First-principles data

| Formula | System | Method | Remark | top-interface n-type SBH change from its stoichiometric value [eV] |
|---|---|---|---|---|
| a shorted capacitor of wurtzite Al0.67Sc0.33N (0001) between Ti-ended TiN(111) electrodes | 8 cation planes thick, ordered alloy with zigzag chains of the rarer cation, rock-salt TiN strained to fit the film, abrupt single-domain model, with 2/3 N added for each outermost cation at its top interface, polarized away from the top interface | PBEsol on r²SCAN+rVV10 geometries | not checked against measurements; the electrode is strained by up to 5.6%; an electrode reconstructed | 1.05 |